tetragonal AsHNa2 [I4mm]; DFT (PBEsol) (remark: doubtful); ε∞ (isotropic average) 5.615; polarization-averaged long-wavelength refractive index 2.369
monoclinic Al4NbW3 [Pm], with the lattice vectors of Ti3NbAl4; MACE-MPA-0 (machine-learned potential); minimum optical phonon frequency ω_min at the Γ point (imaginary modes negative) 60.82 cm^-1
Na2Ga2SeTe3 [C2]; HSE06 hybrid DFT; ΔHf -0.78 eV/atom
cubic AgCu5 [F-43m]; MACE-MPA-0 (machine-learned potential); minimum optical phonon frequency ω_min at the Γ point (imaginary modes negative) 37.21 cm^-1
BeCd2S3 [P-3m1]; r2SCAN+D3(BJ)-ATM; theoretical Eg^dir 1.540 eV
Fe2CoIr6 [P-31m], +1.5% biaxial strain in the (0001) plane; DFT (PBEsol); out-of-plane strain normal to (0001) -0.744 %
tetragonal BCaN2Na [I-4m2]; HSE06 hybrid DFT; effective mass of electrons 0.51 m_0
MoN2F4 [P-1], -0.8% uniaxial strain along [100]; rVV10; largest single-site spin moment (m_max) 1.197 Bohr magnetons; ΔE vs. the undeformed cell 0.406 meV/atom; uniaxial normal stress (compression negative) -1.004 GPa
monoclinic MoTa4Ti [C2/m]; DFT (PBEsol); bulk modulus B 198 GPa
TiRhCu2 [P4/mmm]; SG4; electronic DOS in a window of about ±0.2 eV centered on the Fermi energy 0.966 states/eV per atom; average Fermi velocity 2.292 10⁵ m/s
cubic AgF6Te [Fm-3m]; WC; electronic DOS in a window of about ±0.2 eV centered on the Fermi energy 0.170 states/eV per atom
AuCuHgSnS4 [I-4]; WC (remark: without LO-TO splitting); ω_max(Γ) 324 cm^-1